Calculated properties

When Al(C2H5)3 on Al/Ni-terminated NiAl(110) with 5.3 preadsorbed C2H5 per nm² (0.94 nm² cell) is calculated with rev-vdW-DF2 (remark: the layer rearranges into a lower form than its reference; an adsorbed state may be short-lived), the Bader net charge Q_ads is 0.00 e, the work function shift upon adsorption is 0.22 eV and the highest-frequency harmonic mode of the adsorbate is 2980 1/cm. We ran r2SCAN+rVV10 on H2O on the (101) surface of α-cristobalite SiO2 carrying 4.9 OCH3 groups per nm² (coverage 0.61 per nm², intact) (remark: at best metastable, as a reacted form is lower in r2SCAN+rVV10) and found that its sum of the net atomic Bader charges over the adsorbate is -0.02 e and its adsorption-induced vacuum level shift is 0.30 eV. When CCCHCHCHO adsorbed on Cu(111) is calculated with rev-vdW-DF2, the Bader net charge Q_ads is -0.79 e, the adsorption-induced work function change at a coverage of one adsorbate per 0.9 nm² is -0.78 eV and the highest-frequency harmonic mode of the adsorbate is 3099 1/cm. When cyclic C(C)CCHCHCH adsorbed on the Rh(211) surface is calculated with rev-vdW-DF2, the Bader net charge Q_ads is -0.68 e, the adsorption-induced work function change at a coverage of one adsorbate per 1.07 nm² is -0.51 eV and the highest-frequency harmonic mode of the adsorbate is 3096 1/cm. When BN adsorbate on the silicon-terminated (111) face of TiSi2 in the C54 structure is calculated with rev-vdW-DF2 (remark: the surface itself rearranges), the Bader net charge Q_ads is -2.06 e, the adsorption-induced work function change at a coverage of one adsorbate per 1.36 nm² is 0.01 eV and the highest-frequency harmonic mode of the adsorbate is 1192 1/cm. When TaHF4 adsorbed on Al-terminated Al3Ta(110) is calculated with rev-vdW-DF2, the Bader net charge Q_ads is -2.24 e, the adsorption-induced work function change at a coverage of one adsorbate per 1.4 nm² is 0.28 eV and the highest-frequency harmonic mode of the adsorbate is 1400 1/cm. When cyclo[C(CH3)(SiI)CHCHCHCH] adsorbed on Si-terminated ZrSi2(021) (axes c < a < b) is calculated with rev-vdW-DF2, the Bader net charge Q_ads is -1.28 e, the adsorption-induced work function change at a coverage of one adsorbate per 0.92 nm² is -0.68 eV and the highest-frequency harmonic mode of the adsorbate is 3110 1/cm. When cyclic CCH(O)CHCH2CHCH adsorbed on the Ir(211) surface is calculated with rev-vdW-DF2, the Bader net charge Q_ads is -0.72 e, the adsorption-induced work function change at a coverage of one adsorbate per 1.09 nm² is -0.78 eV and the highest-frequency harmonic mode of the adsorbate is 3039 1/cm. We ran r2SCAN+rVV10 on acetic acid adsorbed on bare cubic TaN(100), distorted (coverage 0.65 per nm², intact) (remark: the thin slab distorts; the surface is metastable, as it has a lower form; at best metastable, as a reacted form is lower in r2SCAN+rVV10) and found that its sum of the net atomic Bader charges over the adsorbate is -0.38 e and its Δφ upon adsorption is -0.17 eV. We ran r2SCAN+rVV10 on Zr(NEtMe)4 adsorbed on Si(100)-(2×1), with one F on each dimer atom (coverage 0.42 per nm², intact) (remark: partly dissociated, with a bond stretched by over 18%; at best metastable, as a reacted form is lower in r2SCAN+rVV10) and found that its sum of the net atomic Bader charges over the adsorbate is 0.16 e and its adsorption-induced vacuum level shift is -0.98 eV. When clean monoclinic ZrO2(001) substrate after SiH4 adsorption (coverage 0.93 per nm², intact) is calculated with r2SCAN+rVV10 (remark: the surface is metastable, as it has a lower form; at best metastable, as a reacted form is lower in r2SCAN+rVV10; a bond of the surface opens), the sum of the net atomic Bader charges over the adsorbate is 0.22 e and the adsorption-induced vacuum level shift is -0.03 eV. When CoCp2 adsorbed on fluorinated α-Al2O3(0001), with 15.3 bridging F per nm² (coverage 0.73 per nm², intact) is calculated with r2SCAN+rVV10, the sum of the net atomic Bader charges over the adsorbate is 0.02 e, the adsorption-induced vacuum level shift is 0.00 eV and the adsorbate spin magnetic moment from Hirshfeld partitioning (absolute value) is 1.00 μ_B. When CF3 on the 0.25 ML hcp-O (2×2) precovered Ru(0001) surface (coverage 0.99 per nm², intact) is calculated with r2SCAN+rVV10, the sum of the net atomic Bader charges over the adsorbate is -0.45 e, the Δφ upon adsorption is 0.47 eV and the adsorbate spin magnetic moment from Hirshfeld partitioning (absolute value) is 0.00 μ_B. We ran rev-vdW-DF2 on N2 on Si-precovered (16.1 nm⁻²), Si-terminated CoSi2(111) (1.12 nm² cell) and found that its Bader net charge Q_ads is -0.03 e, its work function shift upon adsorption is -0.02 eV and its highest-frequency harmonic mode of the adsorbate is 2342 1/cm. When the CH3NCH–NiSi(010) adsorption system (nickel/silicon surface termination, Miller indices in the b < a < c setting) is calculated with rev-vdW-DF2, the Bader net charge Q_ads is -0.99 e, the adsorption-induced work function change at a coverage of one adsorbate per 1.16 nm² is -0.77 eV and the highest-frequency harmonic mode of the adsorbate is 3035 1/cm. When N2O adsorbed on bare Mo(110) (coverage 0.89 per nm², intact) is calculated with r2SCAN+rVV10 (remark: a lower site may have been missed; at best metastable, as a reacted form is lower in r2SCAN+rVV10), the sum of the net atomic Bader charges over the adsorbate is -1.76 e and the Δφ upon adsorption is 0.18 eV. We ran r2SCAN+rVV10 on iPrOH adsorbed on β-Si3N4(0001) with 6.0 F and 6.0 NH per nm² (coverage 0.67 per nm², intact) and found that its sum of the net atomic Bader charges over the adsorbate is 0.03 e and its adsorption-induced vacuum level shift is -0.33 eV. When SiH4 adsorbed on bare β-Ga2O3(010) (coverage 0.73 per nm², intact) is calculated with r2SCAN+rVV10 (remark: partly dissociated, with a bond stretched by over 18%; the surface is metastable, as it has a lower form; at best metastable, as a reacted form is lower in r2SCAN+rVV10), the sum of the net atomic Bader charges over the adsorbate is 0.51 e and the adsorption-induced vacuum level shift is 0.18 eV. We ran rev-vdW-DF2 on SiH2Br adsorbed on the W (110) facet and found that its Bader net charge Q_ads is -0.56 e, its adsorption-induced work function change at a coverage of one adsorbate per 1.14 nm² is 0.10 eV and its highest-frequency harmonic mode of the adsorbate is 1549 1/cm. We ran rev-vdW-DF2 on RuF2* on mixed Ru/Si-terminated RuSi(110) (CsCl structure) and found that its Bader net charge Q_ads is -1.25 e, its adsorption-induced work function change at a coverage of one adsorbate per 0.97 nm² is 0.15 eV and its highest-frequency harmonic mode of the adsorbate is 495 1/cm. When Al(C2H5)3 on Al-precovered (14.9 nm⁻²), Al-terminated RuAl(100) (1.07 nm² cell) is calculated with rev-vdW-DF2 (remark: an adsorbed state may be short-lived; the layer is metastable), the Bader net charge Q_ads is -0.30 e, the work function shift upon adsorption is -0.26 eV and the highest-frequency harmonic mode of the adsorbate is 2987 1/cm. We ran r2SCAN+rVV10 on C2H6 on the Ge(100)-(2×1):H surface, one H on every dimer atom (coverage 0.78 per nm², intact) and found that its sum of the net atomic Bader charges over the adsorbate is -0.02 e and its adsorption-induced vacuum level shift is -0.05 eV. When CHCCHCHC adsorbed on the Ni (111) facet is calculated with rev-vdW-DF2, the Bader net charge Q_ads is -0.94 e, the adsorption-induced work function change at a coverage of one adsorbate per 0.85 nm² is -0.76 eV and the highest-frequency harmonic mode of the adsorbate is 3058 1/cm. We ran r2SCAN+rVV10 on adsorbed CO2 on amorphous InGaZnO4 at an OH coverage of 6.9 groups per nm² (coverage 0.86 per nm², intact) (remark: one small patch, and a learned potential made the glass; the surface is metastable, as it has a lower form; at best metastable, as a reacted form is lower in r2SCAN+rVV10; a bond of the surface opens) and found that its sum of the net atomic Bader charges over the adsorbate is -0.20 e and its adsorption-induced vacuum level shift is 0.79 eV. When Ti(NH)I adsorbed on the N/Ti termination of TiN(100) is calculated with rev-vdW-DF2, the Bader net charge Q_ads is -0.27 e, the adsorption-induced work function change at a coverage of one adsorbate per 1.07 nm² is 0.63 eV and the highest-frequency harmonic mode of the adsorbate is 3437 1/cm. When cyclo[CH(Si)CHCHCHCH]/tetragonal WSi2(112) (Si-terminated) is calculated with rev-vdW-DF2 (remark: some starts fell apart, so it may be short-lived), the Bader net charge Q_ads is -0.97 e, the adsorption-induced work function change at a coverage of one adsorbate per 1.24 nm² is -0.50 eV and the highest-frequency harmonic mode of the adsorbate is 3096 1/cm. When HfCl4 on Si0.5Ge0.5(100)-(2×1):H, one H on every dimer atom (coverage 0.82 per nm², intact) is calculated with r2SCAN+rVV10 (remark: one random arrangement of the alloy), the sum of the net atomic Bader charges over the adsorbate is -0.07 e and the adsorption-induced vacuum level shift is 0.41 eV. We ran rev-vdW-DF2 on the Si-terminated MoSi2(10-11) slab (hexagonal bulk structure) with SiF2CH3 adsorbed (remark: some starts fell apart, so it may be short-lived) and found that its Bader net charge Q_ads is 0.05 e, its adsorption-induced work function change at a coverage of one adsorbate per 1.07 nm² is -0.05 eV and its highest-frequency harmonic mode of the adsorbate is 3032 1/cm. We ran r2SCAN+rVV10 on H2O on bare t-W2N(001) (β-Mo2N structure type) (coverage 0.68 per nm², intact) (remark: the surface is metastable, as it has a lower form) and found that its sum of the net atomic Bader charges over the adsorbate is 0.00 e and its Δφ upon adsorption is -0.29 eV. We ran r2SCAN+rVV10 on SiH3(NMe2) adsorbed on fluorinated monoclinic HfO2(-111), with 18.3 F per nm² (coverage 0.76 per nm², intact) (remark: the surface is metastable, as it has a lower form; a bond of the surface opens) and found that its sum of the net atomic Bader charges over the adsorbate is 0.20 e and its adsorption-induced vacuum level shift is -0.87 eV. We ran r2SCAN+rVV10 on AlCl3 adsorbed on diamond(100)-(2×1), with one H on each dimer atom (coverage 0.99 per nm², intact) and found that its sum of the net atomic Bader charges over the adsorbate is -0.01 e and its adsorption-induced vacuum level shift is 0.49 eV. We ran r2SCAN+rVV10 on TMA/GaP(110) (clean surface) (coverage 0.80 per nm², intact) and found that its sum of the net atomic Bader charges over the adsorbate is 0.24 e and its adsorption-induced vacuum level shift is -0.32 eV.